Computed values

According to HSE, BiCd2O6Sc [#146] has a density of 7.365 g/cm³, a mean NN distance of 2.107 angstrom, an a of 5.579 angstrom, a cell length c of 14.42 angstrom and a ⟨d⟩ from the Sc site to its 6 NNs of 2.128 angstrom. At the r²SCAN level, MoNi8V [#83] (-0.8% uniaxial strain along [100]) shows a density of states within about 0.2 eV of the Fermi energy of 1.119 states/eV per atom, an E(ε) − E(0) of 0.441 meV per atom and an axial stress under uniaxial loading (tensile positive) of -1.394 GPa.